Computed values

| compound | symmetry | system | theory | calculated largest energy gap near the Fermi level [eV] | calculated energy separation between the highest filled and lowest empty states [eV] | experimental value |
|---|---|---|---|---|---|---|
| rhombohedral RbLuSe$_2$ | R$\bar{3}$m | neutral selenium monovacancy (V$_\text{Se}$), 28-atom cell | HSE06@PBE | 1.909 | 0.928 | - |
| Sc2AlN3 | P-3m1 | - | WC | 0.306 | 0.306 | - |
| gallium arsenide | - | neutral arsenic monovacancy (V$_\text{As}$), 32-atom cell | DFT (PBE) | 0.449 | 0.000 | undoped GaAs (zincblende, F-43m): band gap 1.4 eV |
| monoclinic ordered Ga$_{0.5}$Al$_{1.5}$BN$_3$ | Cm | neutral aluminum monovacancy (V$_\text{Al}$) (site 2 of 3), 36-atom cell | DFT (PBE) | 2.115 | 0.000 | - |